Q: What does an estimate of the branch point (r²SCAN) give for MgB₂O₄ (C2/c, #15)?
A: The branch-point energy EBP above the valence-band edge is 4.34 eV.

Q: What does an estimate of the branch point (r²SCAN) give for alpha-Ga₄GeO₈?
A: The branch-point energy EBP above the valence-band edge is 3.05 eV.

Task: estimate the an estimate of the branch point (r²SCAN) result for Sn₃Ca₂O₈ (C2/m, #12).
Answer: branch-point energy EBP above the valence-band edge 3.05 eV

Q: What does an estimate of the branch point (r²SCAN+rVV10) give for BaTe3 (P-421m)?
A: The branch-point energy EBP above the valence-band edge is 0.52 eV.

Task: estimate the an estimate of the branch point (r²SCAN+rVV10) result for Zn₂AsI (I-42d, #122).
Answer: branch-point energy EBP above the valence-band edge 0.92 eV

Task: estimate the an estimate of the branch point (r²SCAN) result for CuAu-I Ga₀.₅Al₀.₅As.
Answer: branch-point energy EBP above the valence-band edge 0.55 eV

Task: estimate the an estimate of the branch point (r²SCAN) result for β-GaO₂H (Pmn2₁, #31).
Answer: branch-point energy EBP above the valence-band edge 3.70 eV

Q: What does an estimate of the branch point (r²SCAN) give for SrZnO2 (Pnma)?
A: The branch-point energy EBP above the valence-band edge is 2.43 eV.

Q: What does an estimate of the branch point (r²SCAN) give for ordered ZnSe₀.₇₅S₀.₂₅ (P-43m, #215)?
A: The branch-point energy EBP above the valence-band edge is 1.32 eV.

Q: What does an estimate of the branch point (r²SCAN) give for GaSiO3 (P-31m)?
A: The branch-point energy EBP above the valence-band edge is 2.43 eV.

Q: What does an estimate of the branch point (r²SCAN+rVV10) give for Bi₂Sr₄O (I4mm, #107)?
A: The branch-point energy EBP above the valence-band edge is 0.56 eV.